Simulation summary

HSE06 gives PbTiB2O6 (R-3) a total magnetic moment per atom of 0.00 μB per atom.
r2SCAN gives ordered Ga0.5Al0.5Sb (R3m) a density ρ of 4.84 g/cc, an E_compound − E_competing phases of 3 meV per atom and a crystal binding energy relative to isolated atoms of 3.13 eV atom⁻¹.
PBEsol predicts that Cu2GeS4 (P-3m1) has a heat of formation of -0.27 eV atom⁻¹.
r²SCAN+rVV10 predicts that NbO2I (Ama2) has a total magnetic moment per atom of 0.00 μB per atom.
r²SCAN+D4 predicts that GeCl3 (R-3) has an ε(0) of 3.5.
r²SCAN+rVV10 predicts that RbBaP (Pnma) has a calculated band gap Eg of 1.62 eV.
PBEsol, fully quasi-harmonic predicts that B1 scandium phosphide has a full-QHA αV/3 at 300 K (PBEsol) of 9.6 ×10⁻⁶ K⁻¹.
r2SCAN gives Lu2CdO2Br4 (P-3m1) a volume of 23.5 A^3/atom.